DFT results

When cubic PbHfO₃ (Pm3̄m, #221) is calculated with AM05, the electron effective mass is 0.27 m_e.
When cristobalite-like GeSe₂ (I4̄2d, #122) is calculated with PBEsol, the electron effective mass is 0.54 m_e.
When orthorhombic H₂SeO₄ (P2₁2₁2₁, #19) is calculated with r2SCAN+D3(BJ), the electron effective mass is 0.62 m_e.
When rhombohedral CdZnSn₂O₆ (R3, #146) (biaxially strained by -1.5% in the (101̄0) plane) is calculated with PBEsol, the electron effective mass is 0.18 m_e.
When tetragonal BaPbTi₂O₆ (P4/mmm, #123) is calculated with WC (remark: doubtful), the electron effective mass is 0.61 m_e.
When cubic Al₄Sb₃As (P4̄3m, #215) is calculated with PBEsol, the electron effective mass is 0.16 m_e.
We ran r2SCAN on tetragonal Hf₂ZrSiO₈ (I4̄m2, #119) (biaxially strained by -1.5% in the (001) plane) and found that its electron effective mass is 0.60 m_e.
When InAlGaN3 (Cm) is calculated with PBE, the electron effective mass is 0.15 m_e.
We ran vdW-DF2 on CdHgBe3Se5 (Imm2) (+2.4% uniaxial strain along [100], other dimensions held) and found that its electron effective mass is 0.14 m_e.
When tetragonal YCuF₂Cl₂ (P4mm, #99) is calculated with PBE+D3(BJ), the electron effective mass is 0.43 m_e.
We ran WC on rhombohedral AlF₃ and found that its electron effective mass is 0.56 m_e.
When monoclinic In₈Te₂Se₃S₃ (Cm, #8) is calculated with PBEsol+D3(BJ), the electron effective mass is 0.09 m_e.
We ran BLYP on monoclinic Pb₃SnTi₂O₉ (Cm, #8) (uniaxial ε_[010] = +1%, ε_⊥ = 0) (remark: doubtful) and found that its electron effective mass is 1.28 m_e.
We ran revPBE on orthorhombic Na₂SiO₃ (Cmc2₁, #36) (biaxially strained by +1.2% in the (010) plane) and found that its electron effective mass is 0.48 m_e.
When RbAgCl2 (P-3m1) is calculated with PW91, the electron effective mass is 0.37 m_e.
We ran LAK on alpha-CsPbBr₃ ([001], [110] shear strain component = +1.5%) and found that its electron effective mass is 0.26 m_e.